Ti8O13 [R-3]; r²SCAN+U; average electron effective mass: 12.00 m_0
La3BiMn8O20 [Pm]; r²SCAN+U; average electron effective mass: 5.90 m_0
GdAlO3 [Pm-3m]; r²SCAN; average electron effective mass: 47.00 m_0
PaO(PO4) [C2/c]; r²SCAN; average electron effective mass: 39.00 m_0
NaLi2Tl3Br6 [C2/m]; r²SCAN+rVV10; average electron effective mass: 0.51 m_0
TlAgCuBr3 [P21/m]; r²SCAN+rVV10; average electron effective mass: 0.45 m_0
Cs5Au4I [P4/mmm]; r²SCAN; average electron effective mass: 0.39 m_0
Rb2KNaH4 [Cmcm]; r²SCAN; average electron effective mass: 0.82 m_0
Ag2PtF6 [P42/mnm]; r²SCAN; average electron effective mass: 1.40 m_0
C6H11N3 [C2/c]; r²SCAN+rVV10; average electron effective mass: 5.10 m_0
Ho(SO4)F [Pnma]; r²SCAN; average electron effective mass: 1.40 m_0
MnHfF6 [C2/m]; r²SCAN+U+rVV10; average electron effective mass: 0.68 m_0
Rb3ICl2 [P-3m1]; r²SCAN+rVV10; average electron effective mass: 0.41 m_0
Nd3Sb5O12 [I-43m]; r²SCAN; average electron effective mass: 4.30 m_0
CaMoON2 [P1]; r²SCAN; average electron effective mass: 1.10 m_0
SrNi2Ti2O7 [Fmm2]; r²SCAN+U; average electron effective mass: 2.90 m_0
K3NiPd3O8 [C2/m]; r²SCAN+U; average electron effective mass: 2.90 m_0
Na6Sn2Se7 [C2/c]; r²SCAN+rVV10; average electron effective mass: 0.32 m_0
Tl3CdPu2S6 [C2/m]; r²SCAN+rVV10; average electron effective mass: 14.00 m_0
KSr2NpCl8 [Pmmm]; r²SCAN+rVV10; average electron effective mass: 24.00 m_0
Ba2Zn2AsPO [Cm]; r²SCAN; average electron effective mass: 0.33 m_0
C6H13N3O11P2Zn2 [P-1]; r²SCAN+rVV10; average electron effective mass: 48.00 m_0
KLi2AcCl6 [R3]; r²SCAN+rVV10; average electron effective mass: 0.72 m_0
Tl2BaSn2S4 [C2/m]; r²SCAN+rVV10; average electron effective mass: 0.32 m_0
YNbPt2Sn2 [Pmn21]; r²SCAN; average electron effective mass: 0.80 m_0
RbGeH2 [C2]; r²SCAN+rVV10; average electron effective mass: 0.43 m_0
Na(ClO2)F2 [Cmcm]; r²SCAN; average electron effective mass: 3.50 m_0
AuU(PO4)2 [C2/m]; r²SCAN+U; average electron effective mass: 5.30 m_0
ScPO4 [P6422]; r²SCAN; average electron effective mass: 3.90 m_0
FeGeOTe [P212121]; r²SCAN; average electron effective mass: 0.21 m_0
Tl4Pm3BiS8 [R-3m]; r²SCAN+rVV10; average electron effective mass: 0.42 m_0
FrCaPS4 [P21/m]; r²SCAN+rVV10; average electron effective mass: 0.73 m_0